A Zn atom (bonded to 4 O; 3.24 Å from the defect) at an O vacancy holding two H (charge 0; as two H on metals; the missing O was bonded to 2 In, 1 Ga and 1 Zn; nearest metals Ga at 2.1 Å, In at 2.2 Å, Zn at 2.3 Å, In at 2.5 Å and Zn at 3.2 Å) in amorphous InGaZnO<sub>4</sub> (a-InGaZnO<sub>4</sub>) was studied in HSE06 on r2SCAN geometries (remark: such values missed their lab check; a learned potential made the glass; the sign means little, as η is near 1), where its ⁶⁷Zn quadrupolar coupling constant C_Q equals -23.2 MHz.